In4GaP3As2 (R3m), uniaxial strain ε = -1.5% along [11-20] | DFT (r2SCAN) | unit cell dimension c 51.39 angstrom | density ρ 5.019 g cm⁻³ | average nearest-neighbour interatomic distance 2.525 angstrom | minimum distance from Ga to its nearest neighbors 2.447 angstrom | maximum distance from Ga to its first-shell neighbors 2.510 angstrom | avg. transverse strain εT 0.392 %
Cd4HgSeTe4 (I-4), uniaxial strain ε = +1.2% along [110] | hybrid DFT (HSE06) | unit cell dimension c 6.438 angstrom | density ρ 6.038 g cm⁻³ | average nearest-neighbour interatomic distance 2.760 angstrom | minimum distance from Se to its nearest neighbors 2.682 angstrom | maximum distance from Se to its first-shell neighbors 2.685 angstrom | avg. transverse strain εT -0.431 %
NaBi2TaO6 (R3), ε_biax = +1.5% in the (10-10) plane | DFT (r2SCAN) | unit cell dimension c 14.86 angstrom | density ρ 8.192 g cm⁻³ | average nearest-neighbour interatomic distance 2.080 angstrom | minimum distance from O to its nearest neighbors 1.911 angstrom | maximum distance from O to its first-shell neighbors 2.429 angstrom | strain along the (10-10) plane normal -1.388 %
Si2GeSn (P3m1), -1% biaxial strain in the (10-10) plane | DFT (r2SCAN) | unit cell dimension c 6.692 angstrom | density ρ 4.334 g cm⁻³ | average nearest-neighbour interatomic distance 2.439 angstrom | minimum distance from Sn to its nearest neighbors 2.549 angstrom | maximum distance from Sn to its first-shell neighbors 2.586 angstrom | strain along the (10-10) plane normal 0.512 %
ScTl2InCl6 (R3) | DFT-PBEsol (remark: doubtful) | unit cell dimension c 18.51 angstrom
K2LiScI2Br4 (I4/m), -1.5% biaxial strain in the (110) plane | DFT (r2SCAN) | unit cell dimension c 11.72 angstrom | density ρ 3.692 g cm⁻³ | average nearest-neighbour interatomic distance 2.866 angstrom | minimum distance from Li to its nearest neighbors 2.676 angstrom | maximum distance from Li to its first-shell neighbors 2.956 angstrom | strain along the (110) plane normal 1.388 %
MgZn4S3Se2 (R3m), uniaxial strain ε = +1.2% along [1-100] | DFT-PBEsol | unit cell dimension c 47.85 angstrom | density ρ 4.228 g cm⁻³ | average nearest-neighbour interatomic distance 2.369 angstrom | minimum distance from Mg to its nearest neighbors 2.414 angstrom | maximum distance from Mg to its first-shell neighbors 2.454 angstrom | avg. transverse strain εT -0.363 %
NiO2 (nickel dioxide) (P63mc), ε_biax = +1.5% in the (0001) plane | HSE06+D3 (remark: doubtful: two programs disagree under rVV10) | unit cell dimension c 9.025 angstrom